Y3Mg3PdCuAu in P-6 | r2SCAN | interband ε2 (3 eV) 8.0 | interband ε2 (5 eV) 5.5
Ca₂Rh₄Sb₃As in No. 115 | r2SCAN | interband ε2 (3 eV) 7.9 | interband ε2 (5 eV) 7.0
Ba₂CuZn₄Ga₃ in No. 115 | r2SCAN | interband ε2 (0.5 eV) 72 | interband ε2 (0.75 eV) 43 | interband ε2 (1 eV) 34 | interband ε2 (1.25 eV) 25 | interband ε2 (1.5 eV) 21 | interband ε2 (2 eV) 18
Ru2Al9 in P21/c | r2SCAN | interband ε2 (3 eV) 20 | interband ε2 (5 eV) 11
Co₂IrPt in No. 166 | r2SCAN | interband ε2 (3 eV) 16 | interband ε2 (5 eV) 6.7
NiAuAl₂ in No. 123 | r2SCAN | interband ε2 (0.5 eV) 40 | interband ε2 (0.75 eV) 17 | interband ε2 (1 eV) 9.1 | interband ε2 (1.25 eV) 13 | interband ε2 (1.5 eV) 24 | interband ε2 (2 eV) 21
SrIn₂Al₂ in No. 139 | r2SCAN | interband ε2 (0.5 eV) 21 | interband ε2 (0.75 eV) 14 | interband ε2 (1 eV) 13 | interband ε2 (1.25 eV) 19 | interband ε2 (1.5 eV) 23 | interband ε2 (2 eV) 32
La₂Rh₄CuP₃ in No. 115 | r2SCAN | interband ε2 (0.5 eV) 33 | interband ε2 (0.75 eV) 31 | interband ε2 (1 eV) 32 | interband ε2 (1.25 eV) 27 | interband ε2 (1.5 eV) 21 | interband ε2 (2 eV) 19